Simulation summary

Within DFT (r2SCAN), Mg$_3$Hg$_3$Se$_5$Te [P3m1, no. 156] is found to have an elastic constant C$_{44}$ of 13.06 GPa, a ν$_H$ of 0.360, an isotropic aggregate V$_P$ of 3.417 km s⁻¹, a shear sound speed (polycrystalline) of 1.600 km s⁻¹ and a Debye temperature derived from elastic moduli of 174.7 K.